First-principles data

[vdW-DF-cx] trigonal InScGeS in P3m1, no. 156 (remark: without LO-TO splitting): highest optical phonon frequency at Γ = 277 1/cm
[PET-OMat-S (machine-learned potential)] tetragonal Ni2YB2Ge in I4/mmm, no. 139 (remark: without LO-TO splitting): highest optical phonon frequency at Γ = 522 1/cm